First-principles data

formula  case  method  remark  result
hydroxylated (101) surface of α-cristobalite SiO$_2$, 4.9 OH nm⁻², all single silanols  reaction O-H* + Mn(EtCp)2 → O-Mn(EtCp)* + EtCpH (first ligand exchange), surface cell area 1.63 nm²  rev-vdW-DF2//r2SCAN+rVV10  not checked against measurements  E$_{des}$ of the gaseous product 0.94 eV
hydroxylated m-HfO$_2$(-111) (2.3 terminal OH nm⁻², 2.3 bridging OH nm⁻²)  reaction O-H* + Zr(NMe2)4 → O-Zr(NMe2)3* + HNMe2 (first ligand exchange), surface cell area 1.31 nm²  r2SCAN+rVV10  not checked against measurements; includes a rearrangement after desorption  E$_{des}$ of the gaseous product -0.03 eV
a-Si$_3$N$_4$ with 4.3 NH$_2$/nm² and 4.3 NH/nm²  etch step (*N)2(*NH)Si(NH2) + H2O(g) → (*N)2(*NH)Si(OH) + NH3(g) (H2O replacing NH2), Si site with initial Si-N bond lengths of 1.71, 1.71, 1.81 and 1.85 Å, cleavage of the 1.71 Å bond, 1.16 nm² surface cell  HSE06-D3(BJ)//r2SCAN+rVV10  not checked against measurements; a better way to the gas may need less; its edge-sharing tetrahedra may be unusually reactive; one patch of a glass that a learned potential made; one site of one small amorphous model; other bonds change too; the surface is metastable, as it has a lower form  desorption energy of the gas-phase product 0.57 eV
dimer-reconstructed Si(100)-(2×1) surface with each dimer atom capped by one Cl  etch step (*Si)2(*SiCl)Si• + Br2(g) → (*Si)2(*SiCl)SiBr + Br(g) (the dangling bond taking Br from Br2), surface unit cell of 1.18 nm²  r2SCAN+rVV10  not checked against measurements  desorption energy (E$_{des}$) of the gas-phase product 0.35 eV
Si(001) 2×1 surface without co-adsorbates  reaction H* + H* → H2(g) (recombinative desorption) at facing atoms of two dimer rows (Si-H and Ge-H), surface cell area 2.36 nm²  r2SCAN+rVV10  not checked against measurements; a bare dimer is flat rather than buckled in some state; a state with two lone dangling bonds may have a lower, spin-polarized form; includes a rearrangement after desorption; its electronic state is in doubt  E$_{des}$ of the gaseous product -0.37 eV
Ru(0001) at a terrace loading of 6.0 Cl/nm²  etch step *RuO + *Cl → RuOCl(g) (the Ru is an adatom, and takes Cl from the terrace), surface unit cell of 1.01 nm²  r2SCAN+rVV10  not checked against measurements; a structure isn't fully relaxed; other bonds change too; the open-shell product is less sure; the product is barely a minimum  desorption energy (E$_{des}$) of the gas-phase product 4.25 eV
otherwise H-terminated Al$_{0.25}$Ga$_{0.75}$N(0001)  reaction NH3(g) + CH3* → NH2* + CH4(g) (exchange with a surface group; the molecule's H atom bonds to the surface group's C atom, and the rest of the molecule stays on the surface) at a surface Ga atom, 3/4 ML H, with an H-terminated Ga neighbour, 1.04 nm² supercell  HSE06-D3(BJ)//r2SCAN+rVV10  not checked against measurements; includes a rearrangement after desorption; one random arrangement of the alloy  E$_{des}$ of the gaseous product -0.06 eV
W(110) at a terrace loading of 0.9 Cl/nm²  etch step *WCl4 + *Cl → WCl5(g) (the W is an adatom, and takes Cl from the terrace), surface unit cell of 1.13 nm²  r2SCAN+rVV10  not checked against measurements; its electronic state is in doubt; the open-shell product is less sure  desorption energy of the gaseous product relative to its most stable adsorbed state found 6.13 eV
amorphous-like RuO$_2$ layer on Ru(0001) with 3.8 surface OH per nm² (modelling Ru's native oxide)  reaction O-H* + TiCl4 → O-TiCl3* + HCl, 1.57 nm² surface unit cell  RPBE//r2SCAN+rVV10  not checked against measurements; its electronic state is in doubt; one patch of a glass that a learned potential made; other bonds change too  product desorption energy -0.12 eV
bare (10-10)-oriented GaN substrate  etch step *NH2 + *NH → *N + NH3(g) (NH3 forming from NH2 and a neighbouring NH; once the site has reacted with 3 HF), 0.99 nm² supercell  rev-vdW-DF2//r2SCAN+rVV10  not checked against measurements; a better way to the gas may need less  desorption energy of the gas-phase product 1.73 eV